First-principles data

| compound | space group | case | measured | theory | remark | result |
|---|---|---|---|---|---|---|
| Li2FeO2 | C2/m, no. 12 | (001) facet | - | DFT-r2SCAN | - | surface energy γ 0.57 J/m^2 |
| La6NbO12 | R-3 | - | - | DFT-r2SCAN | - | density 6.08 g/cm³; energy relative to competing phases 51 meV per atom; E_coh per atom 6.86 eV atom⁻¹; DOS(EF) 0.52 per eV per atom |
| CoHf3Te6 | R-3, no. 148 | - | - | DFT-r2SCAN | - | density 8.33 g/cm³; energy relative to competing phases 98 meV per atom; E_coh per atom 4.54 eV atom⁻¹; DOS(EF) 0.36 per eV per atom |
| LaOBr | P4/nmm | - | density = 6.11 g/cm³ (PbFCl type, X-ray density from lattice constants, X-ray diffraction) | DFT-r2SCAN | - | density 5.94 g/cm³; energy relative to competing phases -161 meV per atom; E_coh per atom 6.00 eV atom⁻¹ |
| Zn9O8(OH)F | Pm, no. 6 | (100) facet | - | HSE06, as a correction to r2SCAN+rVV10 | - | HSE06 ionization potential 9.01 eV; E_vac − E_CBM (HSE06, most stable face) 6.32 eV |
| Nb4Mo10P7S14 | P-6, no. 174 | - | - | r2SCAN+rVV10 | - | formation enthalpy -0.96 eV atom⁻¹ |
| zircon-type LuVO4 | - | (100) facet, on: cation | - | DFT-r2SCAN | - | Ead of H2O on a metal(loid) cation -0.92 eV; Ead of NH3 on a metal(loid) cation -1.06 eV; adsorption energy difference (H2O minus NH3) at a metal or metalloid cation site 0.14 eV |
| Ni4OsPt10Zn | P4/mmm, no. 123 | - | - | DFT-r2SCAN | - | largest atom-resolved magnetic moment 1.16 μ_B; magnetization 0.26 T; absolute spin polarisation at the Fermi level 42 % |
| Pd5Pb | P6/mmm, no. 191 | (11-21) facet | - | DFT-r2SCAN | perhaps lowered by a distortion | surface energy γ 0.87 J/m^2 |
| La7PmBi7IO32 | P2, no. 3 | - | - | DFT-HSE06 | 4f levels left out | calculated energy gap 1.46 eV |
| GdIn23As8Se24 | Cm | - | - | r2SCAN+rVV10 | the magnetic order is undecided | largest atom-resolved magnetic moment 6.99 μ_B; magnetization 0.05 T; E(lowest non-FM order) − E(FM) 0.0 meV per magnetic atom |
| Co2SiP | C2/m | (201) surface, no spin | - | DFT-r2SCAN | - | workfunction 4.43 eV |